GGA-PBE gives the (001) surface of MoPt2 (Immm) (12.5 Å film) a mean NN distance of 2.730 Å, a z_max − z_min of the slab's atomic positions of 10.97 Å and a minimum distance between any two atoms of 2.708 Å.

GGA-PBE predicts that Cd6SSe2Te3 (Cm) has an average nearest-neighbor distance around Cd (CN = 4) of 2.761 Å.

revPBE+D3(BJ) gives aluminum arsenide (AlAs) a calculated direct band gap of 2.287 eV. Experimentally, AlAs (F-43m) has a smallest direct gap of 3.02 eV (zincblende, 300 K).

MACE-MPA-0 (machine-learned potential) predicts that Y4O4TeSe (Cmmm) has a Debye temperature from elastic constants of 258.4 K.

vdW-DF-cx predicts that the (010) surface of Co2AgCu (Cm) (5.2 Å film) has an electronic DOS in a window of about ±0.2 eV centered on the Fermi energy of 1.030 states/eV per atom, a spin polarization near EF of -67.02 % and a maximum site-projected spin moment of 1.789 μB.

MACE-MPA-0 (machine-learned potential) predicts that Na7LiB4O10 (P1) has a transverse sound velocity vt of the polycrystalline aggregate of 2.758 km s⁻¹ and a Debye temperature from elastic constants of 405.7 K.

vdW-DF-cx gives an ultrathin sheet of ordered Hf0.5Zr0.5S2 (P2/m) (thickness of 2 layers) a mh* (harmonic average over directions) of 0.250 m0.

r2SCAN+rVV10 gives the (10-10) face of Al3Ni2Ti (P-3m1) (4.8 Å thick film) an electronic DOS in a window of about ±0.2 eV centered on the Fermi energy of 0.835 states/eV per atom.

revPBE predicts that the (001) face of Ruddlesden-Popper barium orthostannate (I4/mmm) (19.9 Å thick film) has an E_vac − E_VBM of 3.59 eV.

GGA-PBE gives PtNiSi2 (Pmn21) (under -3.6% of biaxial strain in the (010) plane (on the ordered crystal's own axes)) an electronic DOS in a window of about ±0.4 eV centered on the Fermi energy of 0.289 states/eV per atom.

GGA-PBE gives SrBaOI2 (Ima2) a formation energy referenced to the Ibam phases of Sr2OI2 and Ba2OI2 of 7.544 meV atom⁻¹.

r2SCAN meta-GGA gives Fe substituting for Ga in InGaP2 (Pmn21) (1 in 8) a net magnetic moment of the simulation cell (spin only) of 5 μB and a maximum site-projected spin moment of 3.472 μB.

GGA-PBEsol gives the (010) face of α-lead(II) fluoride (5.8 Å thick film) an EA of 1.78 eV.

GGA-PBEsol predicts that the (0001) face of hcp lithium metal (P6_3/mmc) (5.0 Å thick film) has an electronic DOS in a window of about ±0.2 eV centered on the Fermi energy of 0.541 states/eV per atom.

mBJ gives ordered Al0.75In0.25P0.5Sb0.5 (Cm) a mh* (harmonic average over directions) of 0.263 m0.

GGA-PBE gives the N_i (q = 0) defect in MoW2Ge2Si4 (Cm) (relative to the pure elements, supercell of 27 atoms) an E_f of 2.59 eV.

PET-OMat-S (machine-learned potential) gives the (001) face of ordered Zr0.5Ti0.5O2 (P2/c) (5.2 Å thick film) a surface energy per unit area of 0.96 J/m².

PBE+D3(BJ)+SOC predicts that Al3In3P4As2 (Cm) (remark: doubtful: it includes the strain energy of another functional's geometry) has a formation energy referenced to the Cm phases of In3P2As and Al3P2As of 16.45 meV atom⁻¹.

r2SCAN meta-GGA predicts that As substituting for Sn (3-fold site) in Ge2Si3C3Sn2 (P3m1) (1 in 6) has an electronic DOS in a window of about ±0.4 eV centered on the Fermi energy of 0.157 states/eV per atom.

GGA-PBEsol gives ordered Al0.75Ga0.25Sb (P-43m) a transverse sound velocity vt of the polycrystalline aggregate of 2.542 km s⁻¹ and a Debye temperature from elastic constants of 273.6 K.

revPBE predicts that the (111) face of antifluorite sodium telluride (16.4 Å thick film) has an EA of 1.60 eV.

GGA-PBE gives the (010) face of ordered Ga0.75Al0.25As (Cm) (6.1 Å thick film) a mean NN distance of 2.471 Å, a z_max − z_min of the slab's atomic positions of 4.511 Å and a minimum distance between any two atoms of 2.440 Å.

PET-OMAD-S (machine-learned potential) predicts that the (11-20) face of RuMo (P-6m2) (8.3 Å thick film) has a surface energy per unit area of 2.89 J/m².

GGA-PBEsol predicts that CrHf2N3 (Fmmm) has a calculated electronic band gap of 0.00 eV.

PBE+D3(BJ) predicts that the Va_Ge (q = 0) defect (site 2 of 3) in Si2CGe (Cm) (supercell of 36 atoms) has an electronic DOS in a window of about ±0.4 eV centered on the Fermi energy of 0.167 states/eV per atom.

PET-OMAD-S (machine-learned potential) predicts that rock salt zirconium monocarbide (Fm-3m) has a longitudinal wave velocity of the polycrystalline aggregate of 7.873 km s⁻¹, a transverse sound velocity vt of the polycrystalline aggregate of 4.576 km s⁻¹ and a Debye temperature from elastic constants of 647.5 K. Experimentally, it has a longitudinal speed of sound of 8.24 km/s (298 K) and a Debye temperature of 617 K (NaCl type, 298 K, diffraction, X-ray Debye-Waller factors).

GGA-PBEsol predicts that the (100) face of orthorhombic platinum silicide (Pnma) (5.6 Å thick film) has a surface energy per unit area of 1.75 J/m².

r2SCAN+SOC predicts that the (11-20) face of AuScGe (P6_3mc) (4.3 Å thick film) has an electronic DOS in a window of about ±0.2 eV centered on the Fermi energy of 0.412 states/eV per atom.

DFT-LDA predicts that the Va_Mo (q = 0) defect in ordered W0.5Mo0.5Se0.5Te1.5 (P3m1) (supercell of 24 atoms) has a calculated energy of the lowest unoccupied state relative to the highest occupied state of 0.000 eV.

LAK predicts that BiNaSSe (R3m) has a calculated direct band gap of 2.127 eV.

SevenNet-0 (machine-learned potential) gives the Va_O (q = 0) defect (site 5 of 6) in ordered Mg0.5Zn0.5O (P3m1) (relative to the pure elements, supercell of 36 atoms) an E_f of 6.05 eV.

HSE06@PBE gives the (110) face of SnHfS4 (Imma) (10.2 Å thick film) a calculated electronic band gap of 1.98 eV.